According to r2SCAN meta-GGA, Zn<sub>2</sub>HgCdSe<sub>4</sub> in P-42m has a min. optical phonon freq. at Γ (imag. as negative) of 31.61 1/cm. Experiment gives unstrained Cu2MgSiS4 (orthorhombic, Pmn21) a band gap of 3.2 eV. At the HSE06 hybrid DFT level, Cu<sub>2</sub>MgSiS<sub>4</sub> in I-42m ((001)-plane biaxial strain: +1.5%) shows a computed E<sub>g</sub> (direct) of 2.901 eV. At the SOGGA level, Mg<sub>2</sub>SrP<sub>2</sub> in P-3m1 shows a computed electronic band gap of 1.25 eV. According to DFT (PBEsol), CoK<sub>2</sub>F<sub>2</sub>Br<sub>2</sub> in C2/m has a min. optical phonon freq. at Γ (imag. as negative) of 67.23 1/cm.